Simulation summary

Within GFN1-xTB (tight binding), monoclinic AlB5N3P3 (Cm, No. 8) is found to have a computed largest energy gap near the Fermi level of 0.283 eV and a computed E_gap (HOMO-LUMO) of 0.283 eV.
A neutral Zn antisite on the Cd site in trigonal MgCdZn2O4 (P3m1, No. 156) (periodic cell with 32 atoms) was studied in HSE06@PBE, where its computed largest energy gap near the Fermi level equals 2.317 eV and its computed E_gap (HOMO-LUMO) equals 2.317 eV.
F replacing O in ferroelectric LN (1 out of 24) was studied in DFT (r2SCAN) (remark: doubtful: a missing or small moment may come from starting with too little spin, or none), where its computed largest energy gap near the Fermi level equals 3.611 eV and its computed E_gap (HOMO-LUMO) equals 0.000 eV. Experiment gives undoped LiNbO3 (trigonal, R3c) a band gap of 4.0 eV.
As replacing Sb (site 1 of 7) in monoclinic Ga4Al3Sb7 (Cm, No. 8) (1 out of 21) was studied in B3LYP, where its computed largest energy gap near the Fermi level equals 1.724 eV and its computed E_gap (HOMO-LUMO) equals 1.724 eV.
Within DFT (LDA), cubic ordered Ga0.75Al0.25N (P-43m, No. 215) is found to have a computed largest energy gap near the Fermi level of 2.266 eV and a computed E_gap (HOMO-LUMO) of 2.266 eV. As measured, Ga0.75Al0.25N (alloy, amorphous) has an optical gap of 4.1 eV (film, from transmission cutoff near 300 nm, UV-visible transmission).
Within HSE06+D3(BJ), a neutral S vacancy (next to 1 Al and 2 Ga) in triclinic GaAlS3 (P-1, No. 2) (periodic cell with 30 atoms) is found to have a computed largest energy gap near the Fermi level of 2.266 eV and a computed E_gap (HOMO-LUMO) of 2.266 eV.
Within hybrid DFT (HSE06), InAl2P2As (P3m1) is found to have a computed largest energy gap near the Fermi level of 2.074 eV and a computed E_gap (HOMO-LUMO) of 2.074 eV.
Within hybrid DFT (HSE06), Sb replacing Si (site 1 of 2) in tetragonal ScSi2TaO8 (I-4m2, No. 119) (1 out of 6) is found to have a computed largest energy gap near the Fermi level of 2.680 eV and a computed E_gap (HOMO-LUMO) of 0.000 eV.
A neutral Zn vacancy (site 5 of 7) in trigonal ordered Mg0.125Zn0.875O (P3m1, No. 156) (periodic cell with 48 atoms) was studied in DFT (PBEsol) (remark: doubtful: the moment doesn't fit the electron count, so bands are partly filled on this k-mesh), where its computed largest energy gap near the Fermi level equals 0.813 eV and its computed E_gap (HOMO-LUMO) equals 0.000 eV.
Cl replacing S in tetragonal LaCuOS (lanthanum copper oxysulfide) (P4/nmm, No. 129) (1 out of 8) was studied in DFT (PBEsol), where its computed largest energy gap near the Fermi level equals 1.289 eV and its computed E_gap (HOMO-LUMO) equals 0.000 eV. As measured, undoped LaCuOS (tetragonal, P4/nmm) has a band gap of 3.14 eV (direct).
orthorhombic Sn2SiGeO8 (Immm, No. 71) was studied in LAK, where its computed largest energy gap near the Fermi level equals 2.094 eV and its computed E_gap (HOMO-LUMO) equals 2.094 eV.
N replacing O (site 3 of 4) in titania(B) (C2/m, No. 12) (doped with 6.25% nitrogen) was studied in hybrid DFT (HSE06) (remark: doubtful), where its computed largest energy gap near the Fermi level equals 2.233 eV. Experiment gives TiO2 (TiO2 (B), C2/m) a band gap of 3.0 eV (n-type).
A neutral Ga antisite on the In site in rhombohedral InGaZnO4 (IGZO) (R3m, No. 160) (periodic cell with 28 atoms) was studied in DFT (PBEsol), where its computed largest energy gap near the Fermi level equals 1.097 eV and its computed E_gap (HOMO-LUMO) equals 1.097 eV. Experimentally, undoped InGaZnO4 (R-3m) has a band gap of 3.5 eV (single crystal).
Within HSEsol, a neutral Li vacancy in rhombohedral NaLiNb2O6 (R3, No. 146) (periodic cell with 40 atoms) is found to have a computed largest energy gap near the Fermi level of 4.124 eV, a computed E_gap (HOMO-LUMO) of 0.000 eV, a net spin magnetization integrated over the cell of 1 μ_B and a highest spin magnetic moment among all atomic sites of 0.131 μ_B.
A neutral I vacancy (next to 3 Mg) in a sheet of CaMg2I6 (27-atom cell) was studied in DFT (PBE) (remark: doubtful: a missing or small moment may come from starting with too little spin, or none), where its computed largest energy gap near the Fermi level equals 2.770 eV and its computed E_gap (HOMO-LUMO) equals 0.000 eV.
Within hybrid DFT (HSE06), a neutral Si vacancy (site 3 of 5) in monoclinic ordered Ge0.5Si2.5N4 (Pm, No. 6) (periodic cell with 28 atoms) is found to have a computed largest energy gap near the Fermi level of 2.466 eV and a computed E_gap (HOMO-LUMO) of 0.860 eV.